Formula, Space group, System, Method, Result
CaZn₅Al₇, "Imm2, #44", -, DFT (r2SCAN), C44 16.2 GPa; C55 18.2 GPa; C66 20.3 GPa
K₂SeCl₄, "I4/mmm, #139", -, hybrid DFT (HSE06), theoretical energy gap 3.31 eV
CaIrSn3, I4mm, 119Sn Mössbauer spectrum, DFT (r2SCAN), average isomer shift relative to CaSnO₃ or SnO₂ 2.05 mm/s
Cs₂NaMo₃F₁₂, "R3̄m, #166", -, r2SCAN+U, volume per atom 18.3 Å3/atom
PbCrF₄, "I4/mcm, #140", -, r2SCAN+U, number of 2p electrons per fluorine atom in filled states 5.6; barycentre of the filled part of the F 2p band referenced to the valence band edge Ev -5.09 eV
Co3Cr(PO4)4, Pm, -, r2SCAN+U, mean Bader effective charge QB of Co 1.84 e; mean Bader effective charge QB of Cr 1.98 e; mean Bader effective charge QB of P 3.87 e; mean Bader effective charge QB of O -1.44 e
TaCl₄F, "I4̄, #82", -, r2SCAN+rVV10, dE_g/dP -46.5 meV/GPa; theoretical ∂Eg/∂(ln V) 0.51 eV; theoretical hydrostatic deformation potential of the lowest direct gap (dE/d ln V) 0.50 eV; hydrostatic bulk modulus 11.1 GPa
Sr3CoInO6, R-3c, -, r2SCAN+U, Co–O nearest-neighbor distance 1.96 Å; In–O nearest-neighbor distance 2.20 Å; Sr–O nearest-neighbor distance 2.54 Å
ZnF₆, "P1̄, #2", -, hybrid DFT (HSE06), theoretical energy gap 3.70 eV
TiSn(PO₄)₂, "P2₁/m, #11", -, DFT (r2SCAN), number of 3d electrons per titanium atom in filled states 1.9; barycentre of the filled part of the Ti 3d band referenced to the valence band edge Ev -4.51 eV; number of 5s electrons per tin atom in filled states 1.7; barycentre of the filled part of the Sn 5s band referenced to the valence band edge Ev -3.02 eV; number of 5p electrons per tin atom in filled states 1.0; barycentre of the filled part of the Sn 5p band referenced to the valence band edge Ev -3.49 eV
Sr₂AgO₂Cl, "R3̄m, #166", -, DFT (r2SCAN), volume per atom 22.2 Å3/atom
SrRh₃As₂, "C2/m, #12", -, DFT (r2SCAN), mean Bader effective charge QB of Sr 1.38 e; mean Bader effective charge QB of Rh -0.29 e; mean Bader effective charge QB of As -0.25 e
BaLa₅Te₈, "I4̄, #82", -, r2SCAN+rVV10, mean Bader effective charge QB of Ba 1.32 e; mean Bader effective charge QB of La 1.67 e; mean Bader effective charge QB of Te -1.21 e
ThCr₂B₆, "Immm, #71", -, DFT (r2SCAN), number of 2p electrons per boron atom in filled states 2.4; centre of gravity of the occupied B 2p states with respect to the Fermi energy -4.98 eV
AsN, C2/m, -, r2SCAN+rVV10, volume per atom 23.6 Å3/atom
CaZn₁₀Ga₂, "Fmmm, #69", -, DFT (r2SCAN), interband contribution to ε2 at 0.5 eV 86; interband contribution to ε2 at 0.75 eV 101; interband contribution to ε2 at 1 eV 88; interband contribution to ε2 at 1.25 eV 72; interband contribution to ε2 at 1.5 eV 51; interband contribution to ε2 at 2 eV 34